When GaAl2BSb4 (Amm2) is calculated with DFT-PBEsol, the lowest Γ-point phonon frequency excluding acoustic modes (imaginary reported as negative) is 34.35 cm⁻¹, the lattice thermal conductivity (κxx + κyy + κzz)/3 at 300 K is 20.04 W/(m·K) and the κl,avg (300 K, no isotope scattering) is 20.49 W/(m·K). We ran DFT-r2SCAN on Sn2Cd2As3Sb (#5) and found that its V/N is 29.9 Å³ per atom. When Al3NiPt2 (#160) ((11-20) biaxial strain, ε = -0.5%) is calculated with DFT-r2SCAN, the a-axis lattice constant is 4.040 Å, the c is 20.77 Å, the calculated density is 8.938 g cm⁻³, the mean nearest-neighbour distance is 2.496 Å, the distance from platinum to the closest atom in its first coordination shell is 2.479 Å and the distance from platinum to the furthest atom in its first coordination sphere is 2.593 Å. When TlAlF4 (P4/mmm) is calculated with DFT-HSE06 (remark: without LO-TO splitting), the highest Γ-point phonon frequency is 636 cm⁻¹. When Al3CuNbTa (#160) is calculated with HISS, the V/N is 14.9 Å³ per atom. When ordered Hf0.75Ti0.25P (#156) (at a pressure of 7.5 GPa) is calculated with r2SCAN+SOC, the V/N is 16.6 Å³ per atom. We ran DFT-HSE06 on Zn4Au4Y2CaSr (#12) (+2.4% equibiaxial strain in (001), other strain components zero) (remark: doubtful: the average over energy may be far from the value at the Fermi level itself, and can even change the other way) and found that its mean density of states in a window of roughly ±0.4 eV centred on EF is 0.535 states/eV per atom. We ran HISS+SOC on barium metaniobate (#12) (under uniaxial strain of -0.8% in the [001] direction) and found that its lowest Γ-point phonon frequency excluding acoustic modes (imaginary reported as negative) is 88.81 cm⁻¹. We ran DFT-PBEsol on CdSr2AsSb (#36) ((010) biaxial strain, ε = +1.5%) and found that its V/N is 30.9 Å³ per atom. We ran DFT-PBEsol on CoLuBN (#129) and found that its calculated band gap is 0.00 eV. When CoBaSiO6 (#149) (lattice parameters set to BaIrSiO6 values) is calculated with DFT-r2SCAN, the largest single-site spin moment (m_max) is 1.718 μ_B. We ran DFT (LDA) on rock-salt ZrN (Fm-3m) (+3% uniaxial strain along [111], other dimensions held) and found that its mean density of states in a window of roughly ±0.2 eV centred on EF is 0.322 states/eV per atom, its average vF is 10.17 10⁵ m/s, its strain energy is 14.34 meV per atom and its applied uniaxial stress (σ > 0 for tension) is 13.06 GPa.